Compound	Symmetry	Method	Debye temperature from elastic constants [K]
S3Ta2	P2_1/m	DFT (PBEsol)	335.3
NTi2V2	P4/mmm	HSE06 hybrid DFT	616.6
AlGa2Ni	Cmcm	DFT (PBEsol)	370.3
Ca4Bi2AsPO12	Cm	r2SCAN meta-GGA	349.4
Al2Cu2STe3	C2	DFT (PBEsol)	266.6
Ga2AlAs3	Cc	MACE-MPA-0 (machine-learned potential)	310.5
Cs3S2Se2Ta	Fmm2	DFT (PBEsol)	115.1
Ba3La3YO9	R3	SevenNet-l3i5 (machine-learned potential)	306.3